First-principles data

calcium nitride (Ca₃N₂) [C2/m], (100) surface plane, film 12.1 angstroms in thickness by r2SCAN+rVV10 → E_vac − E_CBM 2.01 eV
CuCoSnSe₄ [Imma] by DFT-PBEsol → mean density of states in a window of roughly ±0.4 eV centred on EF 0.377 states/eV per atom